First-principles data

Ga₂AlAsP₂ in No. 20 by GGA-PBEsol => electron band mass 0.34 m₀
In2ZrBr6 in R-3 by r2SCAN+rVV10 => electron band mass 1.81 m₀
Sc5Ga2N7 in C2/m by r²SCAN => electron band mass 0.41 m₀
CaAg2S2 in P-3m1 by r²SCAN => electron band mass 0.20 m₀
MgZrNi₂Bi₂ in No. 122 by r²SCAN (remark: doubtful: the gap is so narrow that the bands may be inverted) => electron band mass 0.48 m₀
BaSr₃Bi₂S in No. 107 by r²SCAN => electron band mass 0.12 m₀
SnGe₃Se₃Te in No. 160 by SCAN => electron band mass 0.33 m₀
MgCd₂S₂Te in No. 156 by PBEsol+D3 (remark: doubtful: the gap is so narrow that the bands may be inverted) => electron band mass 0.10 m₀
SrMg₅Se₆ in No. 12 by r²SCAN => electron band mass 0.39 m₀
Zn₂ZrF₈ in No. 12 by SCAN+rVV10 => electron band mass 0.72 m₀
ScGeBiTe₄ in No. 160 by optB88-vdW => electron band mass 0.50 m₀
SnGe₃STe₃ in No. 6 by AM05 (remark: doubtful: the gap is so narrow that the bands may be inverted) => electron band mass 0.23 m₀
K₂AgAuSeS in No. 8 by HSE => electron band mass 0.23 m₀
BiGaO₃ in No. 8 by rSCAN => electron band mass 0.39 m₀
Mg₂SeI₂ in No. 166 by r2SCAN+D3(BJ) => electron band mass 0.44 m₀
ZrSnSe₄ in No. 36 by rVV10 (remark: doubtful) => electron band mass 0.40 m₀
Mo4S5Se2Te in Pm, sheet, 2 layers by HISS => electron band mass 0.44 m₀
FrPbCO₃F in No. 187 by MS-B86bl => electron band mass 0.54 m₀
NaPbIrH₆ in No. 216 by DFT-LDA => electron band mass 0.48 m₀
TeO₃ in No. 12 by HSE06+D3 => electron band mass 0.46 m₀
HfSnGeSiO8 in Imm2 by LAK => electron band mass 0.33 m₀
CrAlSe3 in P21/m, sheet, 1 layer by HSE => electron band mass 0.89 m₀
Cu₄Cd₂HfSnS₈ in No. 38 by HSE => electron band mass 0.23 m₀
YTlGeBr₆ in No. 149 by GGA-PBEsol => electron band mass 0.89 m₀